With TASK on r2SCAN geometries, we obtain for heavily silicon-doped ZnO (P63mc, 2.78% of the zinc replaced, 1.2×10²¹ dopant atoms/cm³) (periodic dopants in the neutral charge state, lattice vectors of the r2SCAN-relaxed undoped host, spin-orbit effects omitted) (remark: not checked against measurements) a shift of the valence band edge on doping (aligned at the host's cores) of -0.008 eV, a spectral weight kept by the valence band edge of 81 %, a share of the valence band edge on Si of 0.0 %, a shift of the conduction band edge on doping (aligned at the host's cores) of -0.191 eV, a spectral weight kept by the conduction band edge of 98 % and a share of the conduction band edge on Si of 1.0 %. With ωB97M-V//r2SCAN+rVV10, we obtain for CH2F2 adsorbed on Si(100)-(2×1), with one H on each dimer atom (coverage 0.85 per nm², intact) (remark: not checked against measurements) an adsorption energy (negative if bound) of -0.25 eV. Calculations on an O vacancy near the interface of amorphous Al2O3 on amorphous InGaZnO4 (1.6 Å into the amorphous InGaZnO4 from interface 2) with HISS (remark: one site in one model; one charge is only metastable; the glass itself may hold the carrier; includes a wider rearrangement of the stack; a lower structure may be missing; the same calculation in HSE06 missed its lab check) yield a transition level above valence band of amorphous InGaZnO4 (+2/+1) of 3.93 eV. With scalar-relativistic r2SCAN, we obtain for a single gas-phase pair of neutral Kr and Sr atoms (lowest state identified, atoms colliding head-on, vs. initial relative kinetic energy) (remark: not checked against measurements) a distance of closest approach (at 1 eV) of 2.606 Å, a distance of closest approach (at 3 eV) of 2.254 Å, a distance of closest approach (at 10 eV) of 1.888 Å, a distance of closest approach (at 30 eV) of 1.552 Å, a distance of closest approach (at 100 eV) of 1.188 Å and a distance of closest approach (at 300 eV) of 0.889 Å. With RPBE//r2SCAN+rVV10, we obtain for the reaction Y* + 3 F* + HCOOH(g) → Y vacancy + YF2(HCOO)(g) + HF(g) at a top Y atom (originally bonded to 8 F) on YF3(010) (1.66 nm² cell) (remark: r2SCAN+rVV10 missed its lab check on which materials etch) an overall reaction energy per atom removed of 3.27 eV. Calculations on m-ZrO2 (P21/c) (epitaxial constraint: polar phase (011), biaxial strain +2%, orientation chosen by lowest energy for this phase) with r²SCAN (remark: not checked against measurements) yield a mean static permittivity (at fixed strain) of 22.8, a static permittivity normal to the film (at fixed strain, with its long axis at about 45° to the film's normal, its twofold axis in the film's plane and the normal within its obtuse angle) of 24.1, a mean optical permittivity of 5.08, a lowest principal static permittivity (at fixed strain) of 20.2, a middle principal static permittivity (at fixed strain) of 23.6 and a highest principal static permittivity (at fixed strain) of 24.4. With vdW-DF2, we obtain for AlMeCl2 adsorbed on bare cubic TaN(100), distorted (not dissociated, surface concentration 0.65E14 cm-2) (remark: the thin slab distorts; the surface is metastable, as it has a lower form) a shortest bond from adsorbate Al to surface N of 1.88 Å. With GGA-PBEsol, we obtain for polar orthorhombic (Pca21) Hf0.5Zr0.5O2 with Ga on 12.5% of the cation sites and compensating vacancies on 3.12% of the O sites ((001) film at -2% biaxial strain, one quasi-random Hf14Zr14Ga4O62 cell, single domain, axis 1 the long one and 3 along the polarization as counted from fluorite) (remark: not checked against measurements) an elastic constant C11 of 360 GPa, an elastic constant C22 of 353 GPa, an elastic constant C33 of 373 GPa, an elastic constant C23 of 134 GPa, an elastic constant C13 of 106 GPa and an elastic constant C12 of 157 GPa. Calculations on the gas-phase reaction Si(tBu)4 → SiH(tBu)3 + Me2C=CH2 with ωB97M(2)//PBE0-D3(BJ) (remark: not checked against measurements) yield an activation enthalpy at 298 K (one step) of 388.4 kJ/mol. With r2SCAN+rVV10, we obtain for the reaction EtOH → OEt* + H* (by O-H scission; EtOH = ethanol) on amorphous MoO3 with 4.1 OH/nm² (model of the native oxide on Mo) (in-plane cell area 1.46 nm²) (remark: one patch of a glass that a learned potential made) a Bader charge of the reacting Mo atom at the transition state of 2.76 e and a Bader charge of the reacting H atom at the transition state of 0.65 e. With r2SCAN+rVV10, we obtain for monoclinic (P21/c) HfO2 with Al on 12.5% of the cation sites and compensating vacancies on 3.12% of the O sites, with the dopants filling adjacent cation planes in turn, normal to the polar phase's a axis (fully relaxed Hf28Al4O62 supercell) (remark: not checked against measurements) an energy relative to the polar Pca21 phase of -61.4 meV per formula unit. Calculations on an O atom (bonded to 1 In, 2 Ga and 1 Zn; 3.93 Å from the defect) at interstitial H (charge -1; as a hydroxyl; nearest metals Ga at 2.4 Å, In at 2.7 Å, In at 2.9 Å, Zn at 2.9 Å and In at 3.1 Å) in amorphous phase of In-Ga-Zn-O with 2:1:1 cation stoichiometry with HSE06 on r2SCAN geometries (remark: such values missed their lab check; a learned potential made the glass; the structure isn't a minimum in HSE06; it may ionize in a larger cell; metals trap two of the electrons, and in HSE06 such forms are almost never as stable as charge +1; includes a lasting rearrangement of the glass; the sign means little, as η is near 1) yield a quadrupole coupling C_Q of ¹⁷O of -4.37 MHz.